Simulation summary

Al8SbAs7 [F-43m], interstitial O, an ordered alloy by HSE -> O–Al nearest-neighbour bond length for charge +1 1.81 Å, O–Al nearest-neighbour bond length for charge 0 1.92 Å, O–Al nearest-neighbour bond length for charge -1 1.92 Å, O–Al nearest-neighbour bond length for charge -2 1.97 Å
GaAlSb2 [P-4m2], interstitial O, an ordered alloy by DD-RSH-CAM -> O–Al nearest-neighbour bond length for charge 0 1.69 Å, O–Al nearest-neighbour bond length for charge -2 1.78 Å